{"compound": "AlNb₁₄Ta", "space_group": "P4/mmm", "method": "DFT (r2SCAN)", "Al quadrupolar coupling constant C_Q (absolute value) [MHz]": 0.265, "Al NQR frequency ν_NQR (highest line) [MHz]": 0.079}
{"compound": "Zn₂LaSr₂As₄", "space_group": "C2/m", "method": "r²SCAN+rVV10", "La quadrupolar coupling constant C_Q (absolute value) [MHz]": 8.31, "La NQR frequency ν_NQR (highest line) [MHz]": 1.78, "zinc electric field gradient (V_zz) [×10²¹ V/m²]": -1.11, "electric field gradient asymmetry η at the zinc nucleus": 0.95, "Zn quadrupolar coupling constant C_Q (absolute value) [MHz]": 3.26, "Zn NQR frequency ν_NQR (highest line) [MHz]": 0.870}
{"compound": "Co₄HfSi₂", "space_group": "P4₂/mnm", "method": "DFT (r2SCAN)", "Co quadrupolar coupling constant C_Q (absolute value) [MHz]": 17.3, "Co NQR frequency ν_NQR (highest line) [MHz]": 3.71, "silicon electric field gradient (V_zz) [×10²¹ V/m²]": -1.18, "electric field gradient asymmetry η at the silicon nucleus": 0.34}
{"compound": "MnCs₂Po₂", "space_group": "Ibam", "method": "r²SCAN+rVV10", "Mn quadrupolar coupling constant C_Q (absolute value) [MHz]": 7.48, "Mn NQR frequency ν_NQR (highest line) [MHz]": 2.01, "polonium electric field gradient (V_zz) [×10²¹ V/m²]": -22.2, "electric field gradient asymmetry η at the polonium nucleus": 0.22}
{"compound": "Ga₂RhNiCo₂Mn₂", "space_group": "P4̄m2", "method": "DFT (r2SCAN)", "Ga quadrupolar coupling constant C_Q (absolute value) [MHz]": 7.64, "Ga NQR frequency ν_NQR (highest line) [MHz]": 4.18}
{"compound": "Ti₂MnSbO₈", "space_group": "Cmmm", "method": "r²SCAN+U", "Ti quadrupolar coupling constant C_Q (absolute value) [MHz]": 18.0, "Ti NQR frequency ν_NQR (highest line) [MHz]": 3.62, "antimony electric field gradient (V_zz) [×10²¹ V/m²]": -6.32, "electric field gradient asymmetry η at the antimony nucleus": 0.34, "Sb quadrupolar coupling constant C_Q (absolute value) [MHz]": 83.0, "Sb NQR frequency ν_NQR (highest line) [MHz]": 24.4}
{"compound": "AlPd₉La₂", "space_group": "Cmmm", "method": "DFT (r2SCAN)", "Al quadrupolar coupling constant C_Q (absolute value) [MHz]": 11.5, "Al NQR frequency ν_NQR (highest line) [MHz]": 3.30}
{"compound": "IrCo₂ScB", "space_group": "P4/mmm", "method": "DFT (r2SCAN)", "Co quadrupolar coupling constant C_Q (absolute value) [MHz]": 54.8, "Co NQR frequency ν_NQR (highest line) [MHz]": 11.7, "boron electric field gradient (V_zz) [×10²¹ V/m²]": -0.34, "electric field gradient asymmetry η at the boron nucleus": 0.00, "B quadrupolar coupling constant C_Q (absolute value) [MHz]": 0.333, "B NQR frequency ν_NQR (highest line) [MHz]": 0.166}
{"compound": "CaTiSb(PO4)3", "space_group": "R3c", "method": "DFT (r2SCAN)", "Ti quadrupolar coupling constant C_Q (absolute value) [MHz]": 4.52, "Ti NQR frequency ν_NQR (highest line) [MHz]": 0.969, "antimony electric field gradient (V_zz) [×10²¹ V/m²]": -40.1, "electric field gradient asymmetry η at the antimony nucleus": 0.00, "Sb quadrupolar coupling constant C_Q (absolute value) [MHz]": 527, "Sb NQR frequency ν_NQR (highest line) [MHz]": 158}
{"compound": "GaCu₃La₂Ge₄", "space_group": "P4̄m2", "method": "DFT (r2SCAN)", "Ga quadrupolar coupling constant C_Q (absolute value) [MHz]": 19.1, "Ga NQR frequency ν_NQR (highest line) [MHz]": 9.56}
{"compound": "PdK₂Cl₄", "space_group": "P4/mmm", "method": "r²SCAN+rVV10", "Cl quadrupolar coupling constant C_Q (absolute value) [MHz]": 34.6, "Cl NQR frequency ν_NQR (highest line) [MHz]": 17.3}
{"compound": "NbTa₆Ti", "space_group": "Amm2", "method": "DFT (r2SCAN)", "Nb quadrupolar coupling constant C_Q (absolute value) [MHz]": 22.7, "Nb NQR frequency ν_NQR (highest line) [MHz]": 3.78}